Calculated properties

At the r2SCAN+rVV10 level, P-6m2 MoC(10-10) on R-3m Bi(01-12) shows a separation work of 1.56 J/m^2, a shortest interfacial contact distance of 2.28 Å and a work function difference (MoC minus Bi) of 1.19 eV.
According to r2SCAN+rVV10, 413 MAX phase AlTi4N3 (0001) on cubic MgAu (110), lattice match 3 has a separation work of 3.45 J/m^2, a shortest interfacial contact distance of 2.69 Å and a work function difference (AlTi4N3 minus MgAu) of 0.707 eV.
According to r2SCAN+rVV10, P-3m1 ZrTe2(0001) on P42/mnm TiO2(101) has a shortest interfacial contact distance of 3.02 Å and a potential step due to the interface dipole of -0.309 eV.
At the r2SCAN meta-GGA level, amorphous HfO2 with an Ir3Co metal gate (remark: a learned potential made the glass; this method failed a lab check: effective work function on HfO₂) shows a Φm,eff of 4.69 eV.
According to r2SCAN+rVV10, monolayer MoSeS stacked on monolayer MoTeS has an interface binding energy of 17.6 meV/Å², a vertical distance between the layers of 3.35 Å and an interface dipole barrier of -0.0251 eV.
At the a dielectric-dependent hybrid with spin–orbit coupling level, β-In0.5Ga1.5O3/β-Al0.25In0.25Ga1.5O3 on β-Al0.25In0.25Ga1.5O3(010) (remark: this method failed a lab check: barrier for holes) shows a ΔEv (β-In0.5Ga1.5O3 relative to β-Al0.25In0.25Ga1.5O3) of 0.0247 eV.
According to G0W0 with spin-orbit coupling, palmierite-type O8Pb3V2 has a computed band gap of 4.2 eV.
According to r2SCAN+rVV10 with HSE06 band edges, the β-BeO2H2 (001)/cubic BP (100) heterointerface has a ΔEv (BeO2H2 relative to BP) of -3.63 eV and a ΔEc (BeO2H2 relative to BP) of 2.02 eV.
According to r2SCAN+rVV10, tetragonal MnO2 (100) on TiO2 (100) (P42/mnm) has a separation work of 2.86 J/m^2, a shortest interfacial contact distance of 1.89 Å and a potential step due to the interface dipole of 0.323 eV.
According to HSE06 with spin–orbit coupling, the junction between Ge and In0.375Al0.25Ga0.375As0.5625P0.4375 (substrate: Ge(110)) has a ΔEv (Ge relative to In0.375Al0.25Ga0.375As0.5625P0.4375) of 0.789 eV, a computed bandgap of Ge of 0.716 eV and a computed bandgap of In0.375Al0.25Ga0.375As0.5625P0.4375 of 1.71 eV.
According to r2SCAN meta-GGA, the (111) surface of FeGa3 (P42/mnm) (no spin) has a surface energy γ of 1.4 J/m^2.
According to r2SCAN+rVV10, the TiN (001)–CuAu (101) interface has an ideal work of separation (W_sep) of 1.72 J/m^2, a min(W_sep, 2γ_metal) of 1.72 J/m^2, an equilibrium contact angle of 77.3 deg and an interface distance d_int of 2.62 Å.
According to r2SCAN+rVV10, the ZrO2-terminated BaZrO3 (001)–Pb (111) interface has an interface distance d_int of 2.94 Å.
According to HSE06 with r2SCAN's spin-orbit shift, monolayer PtO2 stacked on monolayer SnSe2 has a computed bandgap of SnSe2 of 1.45 eV and a computed bandgap of PtO2 of 3.43 eV.
According to r2SCAN+rVV10, columbite CaNb2O6 (100) on hexagonal WSe2 (0001) has a separation work of 0.338 J/m^2, a shortest interfacial contact distance of 3.06 Å and a potential step due to the interface dipole of -0.649 eV.
According to r2SCAN+rVV10, orthorhombic ScAlN2 (110) [wurtzite (10-10)] on cation-ordered rock-salt Li3NbO4 (110) has a separation work of 1.27 J/m^2, a shortest interfacial contact distance of 1.89 Å and a potential step due to the interface dipole of 0.329 eV.